Computed values

Mn3N2 (space group I4/mmm), uniaxial strain ε = -1.5% along [001] by PET-OMat-S (machine-learned potential) (remark: not the ground state) → volume 9.6 Å³/atom
ZrNb4 (space group C2/m) by r²SCAN → volume 18.9 Å³/atom
MgO4Sr (space group C2), (100) plane strained biaxially by +0.5% by HSE06+BSE → binding energy of the lowest direct exciton 2.278 eV, energy of the lowest bright exciton 4.698 eV, onset of strong absorption (10 per μm) 4.607 eV, reflectance at 589 nm 9.028 %, refractive index at 589 nm 1.859
SSe2SnZn2 (space group Imm2) by PBEsol → density of states within about 0.2 eV of the Fermi level 0.212 states/eV per atom
VRh6In (space group P4/mmm) by MACE-MPA-0 (machine-learned potential) → elastic constant C44 119.1 GPa, Poisson's ratio (Hill average) 0.294, longitudinal speed of sound in a polycrystal 5.713 km/s, transverse speed of sound in a polycrystal 3.086 km/s, elastic Debye temperature 419.1 K
Bi2CsMg4Sb (space group P4/mmm) by HSE06 → volume 33.2 Å³/atom
AlO (space group Imm2), (010) in-plane biaxial strain of -3%, no out-of-plane cell relaxation by PBE0 → computed smallest direct gap 3.839 eV
SrGeF (space group R-3m), +2.25% shear strain between [1-100] and [11-20] by PET-MAD-S 1.6 (machine-learned potential) → energy relative to the unstrained cell 1.383 meV/atom, shear stress 0.901 GPa
Cu4Hf3Ta (space group P4/mmm) by r²SCAN → formation energy -0.01 eV/atom
As2La4NbTe (space group P2/m), with the lattice vectors of La4SbAs2Te by PBEsol → elastic Debye temperature 205.4 K
Sc3Si2Sn3 (space group P-62m), +5.4% shear deformation between [1-100] and [11-20] by PET-OMat-S (machine-learned potential) → energy relative to the unstrained cell 4.683 meV/atom, shear stress 1.265 GPa
K2SnSeTe (space group P21/m) by AM05 → computed band gap 0.83 eV
CsK5P2 (space group P3m1), on the lattice of RbK5P2 by r²SCAN (remark: doubtful) → hole mass (harmonic mean over directions) 2.072 m_e
CH7Ga3O (space group P-1) by rVV10 (remark: without LO-TO splitting) → highest zone-center phonon 2080 cm-1
CdCl6CsGa (space group P312) by HSE06 → density 2.994 g/cm³, mean distance to the nearest neighbour 2.536 Å, lattice constant a 6.597 Å, lattice constant c 7.765 Å, mean distance from the Ga site to its 6 nearest neighbours 2.384 Å
BiCo2O6 (space group P-31m) by optB86b-vdW+SOC → magnetic moment 0.16 μB/atom